| compound | system | theory | remark | result |
|---|---|---|---|---|
| gaseous Si(OtBu)2 | name: bis(tert-butoxo)silicon | ωB97M-V//ωB97X-D3(BJ) | - | change in the cation's energy on relaxing from the neutral's geometry -0.57 eV |
| gaseous Bi(vinyl)2 | name: divinylbismuth | ωB97M-V//ωB97X-D3(BJ) | - | change in the cation's energy on relaxing from the neutral's geometry -0.06 eV; change in the anion's energy on relaxing from the neutral's geometry -0.07 eV |
| gaseous Rh(hfac) | name: (hexafluoroacetylacetonato)rhodium | ωB97M-V//ωB97X-D3(BJ) | a ground state's spin is unsure | change in the cation's energy on relaxing from the neutral's geometry -0.65 eV |
| gaseous SiF3(OCH2CF3) | name: trifluoro(2,2,2-trifluoroethoxy)silane | ωB97M-V//ωB97X-D3(BJ) | - | change in the cation's energy on relaxing from the neutral's geometry -1.12 eV |
| gaseous Zn(CH2tBu)Cl | name: chloro(neopentyl)zinc | ωB97M-V//ωB97X-D3(BJ) | - | change in the cation's energy on relaxing from the neutral's geometry -0.64 eV |
| gaseous ZrH2Cl2 | name: dichlorodihydridozirconium | ωB97M-V//ωB97X-D3(BJ) | - | change in the cation's energy on relaxing from the neutral's geometry (the cation is rearranged) -2.92 eV; change in the anion's energy on relaxing from the neutral's geometry -0.29 eV |
| gaseous Ru(EtCp)(CO) | name: carbonyl(ethylcyclopentadienyl)ruthenium | ωB97M-V//ωB97X-D3(BJ) | - | change in the cation's energy on relaxing from the neutral's geometry -0.26 eV; change in the anion's energy on relaxing from the neutral's geometry -0.19 eV |
| gaseous ZrCl2(NMe2) | name: dichloro(dimethylamido)zirconium | ωB97M-V//ωB97X-D3(BJ) | - | change in the cation's energy on relaxing from the neutral's geometry -0.14 eV; change in the anion's energy on relaxing from the neutral's geometry -0.08 eV |
| gaseous GeCl2(NCMe) | name: (acetonitrile)dichlorogermanium | ωB97M-V//ωB97X-D3(BJ) | - | change in the cation's energy on relaxing from the neutral's geometry -0.82 eV |
| gaseous ZnH(NEtMe) | name: (ethylmethylamido)hydridozinc | ωB97M-V//ωB97X-D3(BJ) | - | change in the cation's energy on relaxing from the neutral's geometry -0.17 eV |
| gaseous ReOF3 | name: trifluorooxorhenium | ωB97M-V//ωB97X-D3(BJ) | - | change in the cation's energy on relaxing from the neutral's geometry -0.89 eV; change in the anion's energy on relaxing from the neutral's geometry -0.98 eV |
| gaseous ZrI2 | name: zirconium diiodide | ωB97M-V//ωB97X-D3(BJ) | - | change in the cation's energy on relaxing from the neutral's geometry -0.24 eV |
| gaseous CH3CHF | name: 1-fluoroethyl radical | ωB97M-V//ωB97X-D3(BJ) | - | change in the cation's energy on relaxing from the neutral's geometry -0.69 eV |
| gaseous NbH4 | name: niobium tetrahydride | ωB97M-V//ωB97X-D3(BJ) | - | change in the cation's energy on relaxing from the neutral's geometry (the cation is rearranged) -0.82 eV; change in the anion's energy on relaxing from the neutral's geometry -0.15 eV |
| gaseous IrF3 | name: iridium trifluoride | ωB97M-V//ωB97X-D3(BJ) | a ground state's spin is unsure | change in the cation's energy on relaxing from the neutral's geometry -0.19 eV; change in the anion's energy on relaxing from the neutral's geometry -0.57 eV |
| gaseous SbO(OH)2 | name: dihydroxooxoantimony | ωB97M-V//ωB97X-D3(BJ) | - | change in the cation's energy on relaxing from the neutral's geometry (the cation is rearranged) -1.44 eV; change in the anion's energy on relaxing from the neutral's geometry -0.46 eV |